Simulation summary

[PBEsol] In₂AlAs₃(100) surface (No. 5), 18.9-Å-thick slab: specific surface energy = 0.67 J/m^2
[PBEsol] RbLiPdF6 (P312): calculated maximum gap around the Fermi energy = 2.304 eV, calculated HOMO-LUMO gap = 2.304 eV